Computed values

one N<sub>2</sub> molecule on freestanding 1H-MoS<sub>2</sub> monolayer with a one-ring vacancy cluster of three Mo and three S atomic columns, chemisorbed by r2SCAN+rVV10 (remark: one such state, which may not be the lowest) → max. atomic displacement (sheet) 0.13 Å, net spin moment 0.00 μB, size of the largest atomic magnetic moment antiparallel to the main moment, integrated over its PAW sphere 0.66 μB, largest on-site moment in the PAW sphere, magnitude 0.66 μB
one HF molecule on free-standing graphene with a trivacancy, physisorbed by r2SCAN+rVV10 (remark: the molecule can also react with the sheet) → max. atomic displacement (sheet) 0.01 Å, net spin moment 1 μB